Computed values

silicon [Fd-3m], cleavage along a (111) plane doped with Al at Si sites, 1 Al per 4 primitive in-plane unit cells (planar density 1.95 × 10¹⁴ cm⁻²), electrically neutral cell, fracture plane between layers initially 2.36 Å apart by PBEsol on rescaled r2SCAN geometries (remark: not checked against measurements; may be of another magnetic state; may depend on the slab's thickness; less certain, as the guest may lift the face's reconstruction) → segregation energy per Al atom from the bulk to the relaxed fracture surface (negative for an embrittler) -0.72 eV, relative shift of the relaxed separation work from the pure-crystal value -8.0 %, relaxed W_sep (total for the two surfaces) 2.61 J m⁻²